Calculated properties

BiGaTiS5 [P212121]; r²SCAN+rVV10; ρ_calc 4.65 g cm⁻³; energy relative to competing phases 57 meV atom⁻¹; cohesive energy of the solid 4.14 eV/atom